Calculated properties

Q: What does r²SCAN give for a substitutional vanadium impurity at the silicon site in Cs2CoSiO4 (Cmc21) (1/4 substitution)?
A: The cell parameter a is 5.896 Å, the lattice parameter b is 12.45 Å, the length of lattice vector c is 8.156 Å, the mean dopant–neighbour distance over the 4 closest atoms is 1.753 Å and the per-atom volume change ΔV/V0 is 1.292 %.

Q: What does GGA-PBEsol give for Hf2VN3 (P-3m1) (remark: doubtful)?
A: The electronic density of states near the Fermi level (within about 0.2 eV) is 0.479 states/eV per atom, the VRH shear modulus G is 169.2 GPa, the Young's modulus E in the Hill approximation is 424.1 GPa, the elastic stiffness coefficient c11 is 490.7 GPa, the elastic stiffness coefficient c12 is 155.1 GPa and the elastic stiffness coefficient c13 is 206.5 GPa.

Task: estimate the HSE result for HfZrTi3N5 (I4mm).
Answer: electronic density of states near the Fermi level (within about 0.4 eV) 0.335 states/eV per atom

Task: estimate the optPBE-vdW result for Zn substituting for Ni in NbNiTe5 (P21/m) (1 in 4) (remark: doubtful: it includes the strain energy of another functional's geometry).
Answer: substitution energy E_sub 0.57 eV

Q: What does GGA-PBEsol give for Au2Cu8Si (C2/m)?
A: The volume per atom is 12.5 A^3/atom.

Q: What does GGA-PBEsol give for a substitutional gallium impurity at the zinc site in AgZn4In (F-43m) (1/16 substitution) (remark: doubtful)?
A: The electronic density of states near the Fermi level (within about 0.4 eV) is 0.295 states/eV per atom.

Q: What does GGA-PBEsol give for FeCoNi3 (Cmcm)?
A: The bulk modulus B0 is 229 GPa.

Q: What does HSE give for MgCu6Si2 (P4/mmm)?
A: The electronic density of states near the Fermi level (within about 0.4 eV) is 0.226 states/eV per atom.

Task: estimate the GGA-PBEsol result for chalcopyrite ZnGeAs2.
Answer: mass density 5.326 g/cm³, mean distance to the closest neighbouring atom 2.441 Å, cell parameter a 5.661 Å, length of lattice vector c 11.20 Å and average distance from Ge to its 4 nearest neighbors 2.447 Å
As measured, it has a density of 5.32 g/cm³ (chalcopyrite) and a = 5.672, c = 11.153 Å (chalcopyrite, 298 K).

Q: What does MACE-MPA-0 (machine-learned potential) give for a neutral silicon vacancy in CaNi3Si2 (P6/mmm) (pure-element reservoirs, 36-atom supercell)?
A: The energy of formation is 2.07 eV.

Task: estimate the r2SCAN+SOC result for a substitutional lutetium impurity at the gold site in A15 Ta3Au (Pm-3n) (1/8 substitution).
Answer: electronic density of states near the Fermi level (within about 0.4 eV) 0.981 states/eV per atom

Task: estimate the GGA-PBEsol result for a neutral nitrogen vacancy (next to 5 Ti and 1 Zr) in ordered Zr0.5Ti1.5N (Amm2) (24-atom simulation cell).
Answer: electronic density of states near the Fermi level (within about 0.4 eV) 0.649 states/eV per atom

Task: estimate the mBEEF result for HfZrSSe3 (Cm) (remark: doubtful: it includes the strain energy of another functional's geometry).
Answer: E_form -1.50 eV/atom

Q: What does HSE give for the (10-10) facet of Rb2NaRhCl6 (P-3m1) (12.0 Å thick)?
A: The mean distance to the closest neighbouring atom is 2.587 Å, the geometric slab thickness excluding atomic radii is 10.07 Å and the minimum distance between any two atoms is 2.352 Å.

Task: estimate the SevenNet-0 (machine-learned potential) result for Ti2NiAu (P4mm).
Answer: E_form -0.40 eV/atom

Task: estimate the GGA-PBEsol result for a neutral Zr-on-Ru antisite (site 1 of 3) in Zr4Ru5Ga (P4/mmm) (40-atom cell, from the pure elements).
Answer: energy of formation 2.62 eV

Task: estimate the GGA-PBEsol result for ordered Mg0.5Cd0.25Zn0.25O (Cmmm) (remark: doubtful).
Answer: average ε∞ 4.617 and n∞ (orientational average) 2.149

Q: What does MACE-MPA-0 (machine-learned potential) give for Ni3Co (P63/mmc)?
A: The volume per atom is 10.9 A^3/atom.

Task: estimate the GGA-PBEsol result for ordered CdGeP0.5As0.5Bi (C2).
Answer: average distance from As to its 4 nearest neighbors 2.587 Å and average distance from Bi to its 4 nearest neighbors 2.788 Å

Q: What does GGA-PBEsol give for Ti3Cu2 (I4/mmm)?
A: The electronic density of states near the Fermi level (within about 0.2 eV) is 1.077 states/eV per atom.

Task: estimate the HSE result for a neutral phosphorus vacancy (site 3 of 4) in In2Ga5P4As3 (Cm) (pure-element reservoirs, 28-atom supercell) (remark: doubtful: it includes the strain energy of another functional's geometry).
Answer: energy of formation 3.96 eV

Q: What does rev-vdW-DF2 give for Ge6TeSe3S2 (P1) (remark: doubtful)?
A: The conduction-band effective mass is 0.28 mₑ.

Q: What does TM give for a neutral P vacancy (site 4 of 4) in Ga5Al3N4P4 (Pm) (32-atom cell, from the pure elements) (remark: doubtful: it includes the strain energy of another functional's geometry)?
A: The energy of formation is 1.71 eV.

Task: estimate the r²SCAN result for a substitutional bismuth impurity at the zinc site in ZnN6 (C2) (1/6 substitution).
Answer: cell parameter a 11.32 Å, lattice parameter b 5.754 Å, length of lattice vector c 7.440 Å, mean dopant–neighbour distance over the 4 closest atoms 2.489 Å and per-atom volume change ΔV/V0 4.947 %

Q: What does r²SCAN give for a substitutional cadmium impurity at the magnesium site in ordered CaMg0.5Zn1.5 (P63/mmc) (1/6 substitution)?
A: The electronic density of states near the Fermi level (within about 0.4 eV) is 0.494 states/eV per atom.

Task: estimate the GGA-PBEsol result for Ta3In2Se6 (R32).
Answer: electronic density of states near the Fermi level (within about 0.4 eV) 0.328 states/eV per atom, VRH shear modulus G 34.71 GPa, Young's modulus E in the Hill approximation 86.31 GPa, elastic stiffness coefficient c11 131.3 GPa, elastic stiffness coefficient c12 32.78 GPa and elastic stiffness coefficient c13 24.23 GPa

Task: estimate the r2SCAN+D3(BJ) result for a neutral tantalum vacancy (site 2 of 2) in Ta2NbWS8 (Pmm2) (pure-element reservoirs, 24-atom supercell).
Answer: energy of formation 5.91 eV

Q: What does GGA-PBEsol give for the (110) surface of Zr6C2N (P42/mnm) (7.7 Å film)?
A: The electronic density of states near the Fermi level (within about 0.2 eV) is 0.860 states/eV per atom.

Q: What does MEAM (force field) give for Mn2Fe2Ni (Cm)?
A: The volume per atom is 11.9 A^3/atom.

Task: estimate the r²SCAN result for Nb24Te7Br (Cmmm) (far configuration).
Answer: shortest Br–Br distance 7.446 Å

Task: estimate the r²SCAN result for a neutral arsenic vacancy in ordered AlP0.5As0.5 (P-4m2) (32-atom simulation cell).
Answer: mean outward displacement of first-shell atoms from the defect site -0.243 Å and max. displacement of host atoms 0.340 Å

Q: What does PBEsol0 give for ordered Cu2HgSn0.5Ge0.5S4 (Amm2)?
A: The calculated Eg is 1.56 eV.